compound; system; theory; remark; segregation energy from the same sort of site in bulk NiAl (negative if bound) (most stable site) [eV]
S substituting for Al at the Σ3 (112)[1-10] symmetric tilt grain boundary in CsCl-type NiAl; 1.24 solute atoms per nm²; DFT (r2SCAN); not checked against measurements; -0.82